DFT results

HSEsol predicts that a (101) film of Pd4Si (about 9 Å thick, with Ag for the outermost Pd) has a density of states within about 0.2 eV of the Fermi level of 0.264 states/eV per atom.
r²SCAN gives ScHf4Rh5 [P4/mmm, tetragonal] a density of states within about 0.2 eV of the Fermi level of 0.813 states/eV per atom.
HSE06 gives the (101) surface of ZrW4Mo5 [P4/mmm] (12.4 Å film) a density of states within about 0.2 eV of the Fermi level of 0.527 states/eV per atom.
optB86b-vdW predicts that TiBi2(101) surface [I4/mcm, tetragonal] (8.9 Å thick film) has a density of states within about 0.2 eV of the Fermi level of 0.792 states/eV per atom.
vdW-DF3-opt1 gives a (100) thin film of TiIrAu (about 13 Å thick, orientation given in the ordered crystal's axes, with platinum in place of the outermost gold) (remark: doubtful) a density of states within about 0.2 eV of the Fermi level of 0.823 states/eV per atom.
HSE12s gives the (100) surface of SrZn2Ge2 [P4/nmm] (6.5 Å film) (remark: doubtful) a density of states within about 0.2 eV of the Fermi level of 0.381 states/eV per atom.
PBEsol predicts that a (101) thin film of V5W4Ru (thickness ≈ 9 Å, indexed as {510} in the underlying cubic cell) has a density of states within about 0.2 eV of the Fermi level of 0.991 states/eV per atom.
HSE12s+SOC predicts that CrB-type YGe(110) surface [Cmcm, orthorhombic] (11.8 Å thick film) has a density of states within about 0.2 eV of the Fermi level of 0.590 states/eV per atom.
HSEsol predicts that a (10-11) thin film of MgPd6Ga8 (about 12 Å thick, orientation given in the ordered crystal's axes, with indium in place of the outermost gallium) has a density of states within about 0.2 eV of the Fermi level of 0.239 states/eV per atom.
rVV10 predicts that an ultrathin sheet of Ti2SiAsTe2 [P-4m2, tetragonal] (3-layer stack) has a density of states within about 0.2 eV of the Fermi level of 0.368 states/eV per atom.
HSE06 predicts that the (10-10) surface of TaAs [P63/mmc] (8.7 Å film) has a density of states within about 0.2 eV of the Fermi level of 0.488 states/eV per atom.
MGGAC gives an ultrathin sheet of CuAs2Se [P3m1, trigonal] (2-layer stack) a density of states within about 0.2 eV of the Fermi level of 0.390 states/eV per atom.
LDA gives RuNi4(110) surface [I4/m, tetragonal] (7.9 Å thick film) a density of states within about 0.2 eV of the Fermi level of 1.783 states/eV per atom.
PBEsol gives BaMg2AuSi(100) surface [I4mm, tetragonal] (9.1 Å thick film) a density of states within about 0.2 eV of the Fermi level of 0.491 states/eV per atom.
PBEsol gives MgTbNi(001) surface [Cmcm, orthorhombic] (3.9 Å thick film) a density of states within about 0.2 eV of the Fermi level of 3.072 states/eV per atom, a spin polarisation near the Fermi level of -74.60 % and a largest spin moment on one atom of 5.769 μB.
r2SCAN+rVV10 predicts that V6Mo2Mn [C2/m, monoclinic] has a density of states within about 0.2 eV of the Fermi level of 0.975 states/eV per atom.
r2SCAN+SOC predicts that RhAuIn4 [P4/mmm, tetragonal] has a density of states within about 0.2 eV of the Fermi level of 0.431 states/eV per atom.
r²SCAN predicts that ScNi2Ge2 [I4/mmm, tetragonal] has a density of states within about 0.2 eV of the Fermi level of 0.706 states/eV per atom.
HSE06 predicts that dinickel silicide [Pmmn, orthorhombic] has a density of states within about 0.2 eV of the Fermi level of 0.234 states/eV per atom.
vdW-DF2 predicts that In2GeSTe2 [I4mm, tetragonal] has a density of states within about 0.2 eV of the Fermi level of 0.457 states/eV per atom.
HISS predicts that ZrWCoSi2(100) surface [I-4m2, tetragonal] (5.6 Å thick film) has a density of states within about 0.2 eV of the Fermi level of 0.307 states/eV per atom, a spin polarisation near the Fermi level of 27.93 % and a largest spin moment on one atom of 1.849 μB.
PBEsol gives CoPt3Cu3 [R3m, rhombohedral] a density of states within about 0.2 eV of the Fermi level of 0.920 states/eV per atom, a spin polarisation near the Fermi level of -25.53 % and a largest spin moment on one atom of 1.659 μB.
LDA gives Sc3Rh2In3(10-10) surface [P-62m, hexagonal] (12.8 Å thick film) (remark: doubtful) a density of states within about 0.2 eV of the Fermi level of 0.635 states/eV per atom.
LDA predicts that YScPt2(110) surface [Fm-3m, cubic] (9.5 Å thick film) has a density of states within about 0.2 eV of the Fermi level of 0.625 states/eV per atom.